Calculated properties

crystal, symmetry, system, functional, remark, surface formation energy [J m⁻²]
orthorhombic Pd3Se, "Cmcm, No. 63", "(100) surface plane, film thickness 3.8 Å", r²SCAN+SOC, doubtful: it includes the strain energy of another functional's geometry, 1.41
trigonal F6PdTl2, "P-3m1, No. 164", "(10-11) surface plane, film thickness 10.4 Å", r²SCAN+SOC, -, 0.18
rhombohedral P2YZr, "R-3m, No. 166", "(10-10) surface plane, film thickness 6.6 Å", DFT-HSE06, doubtful: it includes the strain energy of another functional's geometry, 2.00
cubic Al2CTa3, "P4_132, No. 213", "(001) surface plane, film thickness 5.3 Å", PET-OMAD-S (machine-learned potential), -, 2.92
tetragonal CoPRh, "P4/nmm, No. 129", "(100) surface plane, film thickness 8.8 Å", PET-OMat-S (machine-learned potential), -, 1.91
Pd2Cu2Sn, C2/m, "(001) surface, 13.6 Å film", DFT-HSE06, doubtful: it includes the strain energy of another functional's geometry, 1.37
trigonal AuPdSb2, "P-3m1, No. 164", "(10-10) surface plane, film thickness 7.4 Å", WC, doubtful: it includes the strain energy of another functional's geometry, 0.64
orthorhombic Rh5Si3, "Pbam, No. 55", "(010) surface plane, film thickness 10.1 Å", DFT-r2SCAN, -, 2.02
trigonal CsF6HgNa, "P312, No. 149", "(11-20) surface plane, film thickness 5.9 Å", vdW-DF3-opt2, doubtful: it includes the strain energy of another functional's geometry, 0.34
tetragonal AgInSn2, "P4/mmm, No. 123", "(110) surface plane, film thickness 4.7 Å", optB88-vdW, doubtful: it includes the strain energy of another functional's geometry, 0.45
hexagonal AgAuK2Te2, "P-6m2, No. 187", "(11-20) surface plane, film thickness 9.4 Å", BEEF-vdW, doubtful: it includes the strain energy of another functional's geometry, 0.30
hexagonal Au3Cu2In3Pd, "P-62m, No. 189", "(10-10) surface plane, film thickness 6.6 Å", r²SCAN+SOC, doubtful: it includes the strain energy of another functional's geometry, 1.05